Simulation summary

| formula | case | theory | remark | binding energy (positive if bound) relative to 2 separate atoms of interstitial F 7.2 Å into the bixbyite In2O3 (Fermi level at the VBM of bixbyite In2O3) [eV] |
|---|---|---|---|---|
| O vacancy with 2 added F atoms near the amorphous Al2O3/bixbyite In2O3(001) interface | in the bixbyite In2O3 region, d = 0.0 Å from interface 1 | r²SCAN | one site in one model; not checked against measurements | 5.82 |